Simulation summary

Si dangling bond (backed by two O and one Si) with added S near the interface of SiO2 on Si(001) (model 2), depth in a-SiO2 = 0.9 Å, relative to interface 1 | HSE06 hybrid DFT (remark: one site in one model; shallow levels aren't counted; a lower structure may be missing; the passivant also bonds to other atoms; includes a wider rearrangement of the stack; its rebonding leaves an atom further out short of a bond) | most stable defect charge state with the Fermi energy at the top of the silicon valence band 0.00 e | stable defect charge at the n-type limit of the Si gap (EF = E_CBM) -1 e